Calculated properties

Formula, Space group, Case, Theory, Workfunction [eV]
Hf4CN, Cmmm, "(010) surface, 7.6 Å film", DFT-PBE, 3.47